Compound	Space group	Case	Functional	Remark	Surface formation energy [J/m²]
VMo2	Cmcm, no. 63	(001) surface, 13.0 Å thick layer	GAM	doubtful: it includes the strain energy of another functional's geometry	3.30
CoPd3	P4/mmm, no. 123	(110) surface, 7.6 Å thick layer	HSE06	doubtful: it includes the strain energy of another functional's geometry	1.55
ZrPd2Ag	P4/mmm	(110) surface, 9.7 Å film	vdW-DF-cx	doubtful: it includes the strain energy of another functional's geometry	1.69
RhPdNiAl	F-43m, no. 216	(110) surface, 8.4 Å thick layer	HSE06	doubtful: it includes the strain energy of another functional's geometry	1.24
TiCu3	P6_3/mmc, no. 194	(0001) surface, 8.3 Å thick layer	HSE06	doubtful: it includes the strain energy of another functional's geometry	1.77
Mg8Bi	I4/mmm, no. 139	(001) surface, 8.9 Å thick layer	HSEsol+SOC	doubtful: it includes the strain energy of another functional's geometry	0.70
In3PAs2	I-4m2, no. 119	(100) surface, 8.5 Å thick layer	PET-MAD-S 1.6+D3(BJ) (machine-learned potential)	-	0.73
Fe4CoPd2Ni	P4mm, no. 99	(110) surface, 9.4 Å thick layer	PET-OMat-S (machine-learned potential)	-	2.00